Computed values

Calculations on Be substituting for Ag in alpha′-Ag3In in Pm-3m (1 in 24) with DFT (PBEsol) yield a ⟨dNN⟩ (dopant site, 12-fold coordination) of 2.856 Å and an atomic volume change ΔΩ/Ω0 of -1.081 %. Calculations on substitutional Lu on the Ba site (LuBa) in orthorhombic barium titanate in Amm2 (dopant: Lu, 25%) with r2SCAN meta-GGA (remark: doubtful: the result may have an error that comes from the set-up or the analysis) yield a ⟨dNN⟩ (dopant site, 12-fold coordination) of 2.755 Å. Calculations on substitutional Sn on the Al site (SnAl) in cubic Mo3Al2C in P4_132 (1/16 substitution) with r2SCAN meta-GGA (remark: doubtful: the cells may differ in a second way, such as a distortion that only some of them made, so their differences needn't come from the stated change) yield a ⟨dNN⟩ (dopant site, 12-fold coordination) of 2.876 Å. With r2SCAN meta-GGA, we obtain for Pt substituting for Ag (next to 2 Ag, 4 Al and 6 Zn) in Ag3Zn4Al2 in C2/m (1 in 12) a ⟨dNN⟩ (dopant site, 12-fold coordination) of 2.756 Å and an atomic volume change ΔΩ/Ω0 of -1.192 %. With r2SCAN meta-GGA, we obtain for substitutional Ag on the Mg site (AgMg) (site 1 of 4) in tetragonal Mg9In2Sn in P4/mmm (1/36 substitution) a ⟨dNN⟩ (dopant site, 12-fold coordination) of 3.112 Å and an atomic volume change ΔΩ/Ω0 of -0.619 %. With r2SCAN meta-GGA, we obtain for Pd substituting for Au in Au3Cu2Zn3 in P-62m (1 in 9) a ⟨dNN⟩ (dopant site, 12-fold coordination) of 2.704 Å and an atomic volume change ΔΩ/Ω0 of -0.861 %. Calculations on substitutional Sn on the Fe site (SnFe) (12-fold site) in cubic Fe5Al8 in I-43m (1/10 substitution) with r2SCAN meta-GGA yield a ⟨dNN⟩ (dopant site, 12-fold coordination) of 2.839 Å and an atomic volume change ΔΩ/Ω0 of 4.980 %. Calculations on substitutional In on the Ag site (InAg) in tetragonal Au4Ag in I4/mmm (1/5 substitution) with r2SCAN meta-GGA yield a ⟨dNN⟩ (dopant site, 12-fold coordination) of 2.929 Å and an atomic volume change ΔΩ/Ω0 of 0.911 %.